Simulation summary

Calculations on the (11-20) surface of rhombohedral VTaHfC2 in #160 (9.3 Å film) with r2SCAN+D3(BJ)-ATM yield a density of states N(E) averaged over approximately EF ± 0.2 eV of 0.445 states/eV per atom. With r2SCAN+SOC, we obtain for a neutral As vacancy in tetragonal RhCaAsF in #129 (32-atom cell, from the pure elements) (remark: doubtful: it includes the strain energy of another functional's geometry) a defect formation enthalpy ΔHf of 1.78 eV.